Calculated properties

r2SCAN+rVV10 predicts that polar orthorhombic (Pca21) HfO2 with Y on 6.25% of the cation sites and compensating vacancies on 1.56% of the O sites ((111) film at +2% biaxial strain, one quasi-random Hf30Y2O63 cell, uniform polarization reversal through the tetragonal structure) (remark: not checked against measurements; the tetragonal structure is distorted) has a ferroelectric switching energy barrier of 47.0 meV per formula unit, a relative energy of the reversed state (initial state = 0, dopants not redistributed) of 14.2 meV per formula unit, a P_s = ΔP/2 along the c axis of 43.8 μC/cm² and a spontaneous polarization P_s perpendicular to the film plane of 24.9 μC/cm².